Computed values

| Crystal | Space group | System | Functional | Remark | Result |
|---|---|---|---|---|---|
| (100) orthorhombic ordered Cs0.5Rb0.5O surface | Imm2 | slab thickness = 6.3 Å | DFT (PBE) | doubtful: it includes the strain energy of another functional's geometry | surface energy γ 0.36 J/m2 |
| trigonal GeSi4C | P3m1 | neutral Si antisite on the Ge site (Si_Ge), 24 atoms per supercell | r2SCAN meta-GGA | - | mean radial shift ⟨Δr⟩ of the defect's first neighbours (negative if inward) -0.026 Å; maximum host-atom displacement Δr_max 0.036 Å |
| monoclinic Bi5SbTe9 | Cm | 2D slab, 1L | rVV10 | - | ionisation energy 5.43 eV |
| tetragonal ordered MgTe0.5S0.5 | P-4m2 | - | r²SCAN+D4 | - | computed largest gap near EF 2.149 eV; computed gap between the highest occupied and lowest unoccupied levels 2.149 eV |
| H2CdO2 | P-3m1 | - | PBEsol+D3(BJ) | - | harmonic average of the effective mass of holes over crystal directions 1.052 m₀ |
| (11-20) rhombohedral ScZnInO4 surface | R3m | slab thickness = 6.9 Å | DFT (PBEsol) | doubtful: it includes the strain energy of another functional's geometry | surface energy γ 1.20 J/m2 |
| trigonal PdCoNi | P3m1 | - | DFT-LDA | - | D(E) averaged from about 0.4 eV below to about 0.4 eV above EF 1.239 states/eV per atom; spin polarization near EF -63.66 %; largest on-site spin moment 1.747 Bohr magnetons |
| Pd4Al3Ge | R3 | Sb substituting for Ge, 1 in 4 | MACE-MPA-0 (machine-learned potential) | - | ΔE_sub 0.51 eV |